Simulation summary

the C54 TiSi2 30° (-1 -5 7)/(1 -7 5) asymmetric GB (in the a<b<c setting) was studied in RPBE (remark: not checked against measurements), where its grain boundary formation energy equals 1.31 J/m2.
Within r²SCAN, the Σ43 (335)[1-10] symmetric tilt grain boundary in fcc Rh (remark: this method missed its lab check; a lower structure may exist) is found to have a grain boundary formation energy of 1.221 J/m2 and an interface excess volume per area of 0.20 Å.
Within GGA-PBEsol, the Σ21 (541)[-111] symmetric tilt grain boundary in CsCl-type NiAl (remark: not checked against measurements) is found to have a σ_GB (grain boundary energy) of 1.167 J/m2.
the asymmetric 45.0° grain boundary (4 -4 1)/(-1 -14 10) (Σ99) in bcc Mo was studied in GGA-PBEsol (remark: not checked against measurements), where its grain boundary formation energy equals 2.17 J/m2.
the Σ61 (11 1 0)[001] symmetric tilt grain boundary in bcc Ta was studied in r²SCAN (remark: this method missed its lab check), where its grain boundary formation energy equals 0.934 J/m2 and its interface excess volume per area equals 0.11 Å.
the Σ5 (430)/(100)[001] asymmetric tilt grain boundary in rock-salt TiN was studied in GGA-PBEsol (remark: not checked against measurements), where its σ_GB (grain boundary energy) equals 2.186 J/m2.
Within r²SCAN, the Σ9 (552)/(-1-12)[1-10] asymmetric tilt grain boundary in bcc Fe (remark: this method missed its lab check; r2SCAN probably overstates its magnetism) is found to have a σ_GB (grain boundary energy) of 1.331 J/m2 and a grain-boundary free volume per unit area of 0.29 Å.
Within RPBE, the Σ3 (55-1)/(117) asymmetric tilt grain boundary about [1-10] in RhAl (CsCl structure) (remark: not checked against measurements) is found to have a σ_GB (grain boundary energy) of 1.198 J/m2.
Within HSE, the Σ9 (221)[1-10] symmetric tilt grain boundary in diamond-cubic C (remark: not checked against measurements) is found to have a σ_GB (grain boundary energy) of 1.298 J/m2.
the asymmetric (0 1 -3)/(0 2 -1) GB with 44° misorientation in MnP-type NiSi was studied in r²SCAN (remark: not checked against measurements), where its grain boundary formation energy equals 0.96 J/m2.
Within RPBE, the non-symmetric 54° GB on (-10 -3 -1)_1/(9 4 -3)_2 in the θ phase of CuAl2 (remark: not checked against measurements) is found to have a grain boundary formation energy of 0.49 J/m2.
the Σ85 (760)[001] symmetric tilt grain boundary in fcc Cu was studied in GGA-PBEsol (remark: the same calculation in r2SCAN missed its lab check; a lower structure may exist; may depend on the cell's size), where its σ_GB (grain boundary energy) equals 0.486 J/m2.
Within r²SCAN, the Σ3 (112)[1-10] symmetric tilt grain boundary in rock-salt TiC (remark: not checked against measurements) is found to have a grain boundary formation energy of 2.003 J/m2 and an interface excess volume per area of -0.01 Å.
Within GGA-PBEsol, the bcc Nb Σ3[1-10](55-4)/(-1-18) ATGB (remark: the same calculation in r2SCAN missed its lab check) is found to have a σ_GB (grain boundary energy) of 0.644 J/m2.
the Σ13 (320)[001] symmetric tilt grain boundary in rock-salt MgO was studied in HSE (remark: not checked against measurements), where its σ_GB (grain boundary energy) equals 1.755 J/m2.
Within GGA-PBEsol, the C11b WSi2 grain boundary (asymmetric, 56°, planes (-1 1 -10)/(1 0 1)) (remark: not checked against measurements; a lower structure may exist) is found to have a grain boundary formation energy of 2.42 J/m2.
Within GGA-PBEsol, the Σ29 (520)[001] symmetric tilt grain boundary in diamond-cubic Si (remark: not checked against measurements) is found to have a σ_GB (grain boundary energy) of 0.440 J/m2.
Within GGA-PBEsol, the Σ41 (540)[001] symmetric tilt grain boundary in fcc Al (remark: the same calculation in r2SCAN missed its lab check) is found to have a σ_GB (grain boundary energy) of 0.395 J/m2.
Within r²SCAN, the asymmetric 21.8° grain boundary (1 -5 3)/(1 -17 5) (Σ21) in L12 Al3Sc (remark: not checked against measurements) is found to have a grain boundary formation energy of 1.12 J/m2.
Within r²SCAN, the TaN (21-32) twin boundary (WC type) (remark: not checked against measurements) is found to have a grain boundary formation energy of 3.367 J/m2 and an interface excess volume per area of 0.63 Å.
Within r²SCAN, the symmetric tilt grain boundary in hcp Os with tilt axis [1-100] and grain boundary plane (11-22) (remark: this method missed its lab check) is found to have a grain boundary formation energy of 0.894 J/m2 and an interface excess volume per area of 0.14 Å.
the WC-type WC (21-34) twin boundary was studied in GGA-PBEsol (remark: not checked against measurements), where its σ_GB (grain boundary energy) equals 4.131 J/m2.
the Σ99 [1-10](557) symmetrical tilt boundary of an FCC Ir bicrystal was studied in GGA-PBEsol (remark: the same calculation in r2SCAN missed its lab check; a lower structure may exist), where its σ_GB (grain boundary energy) equals 1.604 J/m2.
Within r²SCAN, the Σ21 (111) twist grain boundary in diamond-cubic Ge (remark: not checked against measurements) is found to have a σ_GB (grain boundary energy) of 0.528 J/m2 and a grain-boundary free volume per unit area of 0.17 Å.
Within RPBE, the asymmetric 44.4° grain boundary (1 -11 5)/(-1 -1 1) (Σ21) in bcc W (remark: not checked against measurements) is found to have a grain boundary formation energy of 2.5 J/m2.
the asymmetric 48° grain boundary (0 -1 0)/(3 -2 0) in δ-Ni2Si was studied in r²SCAN (remark: not checked against measurements; may depend on the cell's size), where its grain boundary formation energy equals 0.95 J/m2.
Within GGA-PBEsol, the asymmetric 52.2° grain boundary (3 -4 0)/(2 -11 10) (Σ75) in fcc Au (remark: not checked against measurements; sensitive to the k-points; may depend on the cell's size) is found to have a grain boundary formation energy of 0.51 J/m2.
the (11-23)[1-100] symmetric tilt grain boundary in AlB2-type TiB2 was studied in r²SCAN (remark: not checked against measurements), where its grain boundary formation energy equals 3.234 J/m2 and its interface excess volume per area equals 0.28 Å.
Within HSE, the (302)[010] symmetrical tilt grain boundary in SnO2 with the rutile structure (remark: not checked against measurements; a lower structure may exist) is found to have a σ_GB (grain boundary energy) of 1.886 J/m2.
the Σ5 (310)[001] symmetric tilt grain boundary in rutile TiO2 was studied in HSE (remark: not checked against measurements; may depend on the cell's size), where its σ_GB (grain boundary energy) equals 0.985 J/m2.
the symmetric tilt grain boundary in hcp Re with tilt axis [1-210] and grain boundary plane (30-31) was studied in r²SCAN (remark: this method missed its lab check; may depend on the cell's size), where its grain boundary formation energy equals 1.528 J/m2 and its interface excess volume per area equals 0.17 Å.
Within r²SCAN, the asymmetric (1 -3 -1)/(-4 2 -1) GB with 78° misorientation in MnP-type RhSi (remark: not checked against measurements; a lower structure may exist) is found to have a grain boundary formation energy of 1.05 J/m2.